Calculated properties

formula & space group & case & theory & remark & result \\
\hline
monoclinic ordered MoSi$_{0.5}$Ge$_{1.5}$ & Cm & neutral vacancy on the Ge sublattice (next to 5 Ge and 5 Mo), 36-atom simulation cell, with respect to the elemental phases & PET-MAD-S 1.6 (machine-learned potential) & - & E$_{f}$ 1.1 eV \\
HfS2 & R-3m & sheet, 4 layers & MGGAC & - & average electron effective mass 0.47 m₀ \\
monoclinic YCuSTe & P2$_{1}$/c & - & DFT (PBEsol) & - & lowest zone-center optical phonon frequency (negative if imaginary) 57.06 cm^-1 \\
hexagonal Zn$_{3}$SeTe$_{2}$ & P6$_{3}$mc & - & DFT-LDA & - & m$_{h}$* (harmonic average over directions) 0.189 m₀ \\
orthorhombic ordered LaGa$_{0.5}$Al$_{0.5}$Si$_{2}$ & Amm2 & - & optB88-vdW & doubtful: it includes the strain energy of another functional's geometry & mixing energy relative to La$_{2}$GaAl$_{5}$ and La$_{2}$GaSi$_{5}$ in the Amm2 structure -2.798 meV/atom \\
In5N2PAs2 & Imm2 & (100) surface, 3.9 Å film & DFT (PBEsol) & - & calculated min. direct gap 1.668 eV \\
Ti5ZnSb2 & I4/mcm & (101) surface, 11.4 Å film & OFR2 & doubtful: it includes the strain energy of another functional's geometry & surface energy γ 1.7 J m⁻² \\
tetragonal Ni$_{2}$B (dinickel boride) & I4/mcm & substitutional Ga impurity at the B site, 1 out of 8 & r²SCAN+SOC & - & energy of substitution 1.4 eV \\
orthorhombic AgInHfS$_{3}$ & Cmcm & - & DFT (PBEsol) & without LO-TO splitting & highest phonon wavenumber at q = 0 (without LO–TO splitting) 378 cm^-1 \\
tetragonal ordered TiCoCuGa$_{0.5}$Al$_{0.5}$ & P$\bar{4}$m2 & - & DFT (r2SCAN) & - & a 4.150 angstrom; lattice parameter c 5.889 angstrom; mass per unit volume 7.160 g/cm^3; nearest-neighbor distance averaged over all atoms 2.539 angstrom; mean interatomic distance between aluminum and its 8 nearest neighbouring atoms 2.536 angstrom \\
hexagonal Ba$_{2}$Mg$_{6}$Sn$_{3}$ & P$\bar{6}$2m & (10$\bar{1}$0) face, 7.6 Å thick film & DFT (PBEsol) & - & surface energy γ 0.6 J m⁻² \\
monoclinic VTaO$_{4}$ & C2/m & neutral antisite Ta on the vanadium sublattice, 36-atom supercell & DFT (PBEsol) & doubtful: it relaxed to a cell whose proportions differ from the given one's by over 8% & total magnetic moment per cell 11.83 Bohr magnetons; largest single-site spin moment (m$_{max}$) 1.645 Bohr magnetons \\
tetragonal La$_{2}$NiN$_{2}$ & I4/mmm & substitutional C impurity at the N site, 1 out of 10 & OFR2 & doubtful: the average over energy may be far from the value at the Fermi level itself, and can even change the other way & electronic DOS in a window of about ±0.4 eV centered on the Fermi energy 0.500 states/eV per atom \\
orthorhombic Zn$_{3}$STe$_{2}$ & Imm2 & (010) face, 12.4 Å thick film & WC & doubtful: it includes the strain energy of another functional's geometry & surface energy γ 0.4 J m⁻² \\
BaCa2Mg & P4/mmm & In substituting for Mg, 1 in 8 & hybrid DFT (HSE06) & - & electronic DOS in a window of about ±0.4 eV centered on the Fermi energy 0.969 states/eV per atom \\
orthorhombic Au$_{5}$Ag$_{6}$Ga & Immm & - & r²SCAN+SOC & - & electronic DOS in a window of about ±0.4 eV centered on the Fermi energy 0.266 states/eV per atom \\
cubic V$_{4}$PS$_{8}$ & F$\bar{4}$3m & - & DFT (r2SCAN) & - & electronic DOS in a window of about ±0.4 eV centered on the Fermi energy 0.401 states/eV per atom; spin polarization around the Fermi energy -54.57 %; largest single-site spin moment (m$_{max}$) 0.955 Bohr magnetons \\
rhombohedral Rh$_{2}$Co$_{3}$ & R$\bar{3}$m & (10$\bar{1}$1) face, 6.7 Å thick film & DFT (PBEsol) & - & total magnetic moment per atom 1.3 μB per atom \\
tetragonal ordered BeSe$_{0.5}$Te$_{0.5}$ & I$\bar{4}$2d & (110) face, 11.4 Å thick film & DFT (PBEsol) & - & surface energy γ 0.5 J m⁻² \\
orthorhombic InB$_{3}$P$_{2}$As$_{2}$ & Amm2 & substitutional Se impurity at the As site, 1 out of 18 & hybrid DFT (HSE06) & - & electronic DOS in a window of about ±0.4 eV centered on the Fermi energy 0.106 states/eV per atom \\
tetragonal V$_{4}$Cr$_{3}$Ir & P4/mmm & substitutional Hf impurity at the vanadium site, 1 out of 16 & optB86b-vdW & doubtful: it includes the strain energy of another functional's geometry & energy of substitution 0.7 eV \\
monoclinic MnCo$_{4}$Pd & P2/m & substitutional Au impurity at the Pd site, 1 out of 6 & SevenNet-0 (machine-learned potential) & - & energy of substitution 0.6 eV \\
BeZn3S2Se2 & R3m & - & SevenNet-0 (machine-learned potential) & without LO-TO splitting & highest phonon wavenumber at q = 0 (without LO–TO splitting) 554 cm^-1 \\
rhombohedral Ta$_{2}$NbP$_{3}$ & R32 & (10$\bar{1}$0) face, 4.9 Å thick film & hybrid DFT (HSE06) & - & electronic DOS in a window of about ±0.2 eV centered on the Fermi energy 0.432 states/eV per atom \\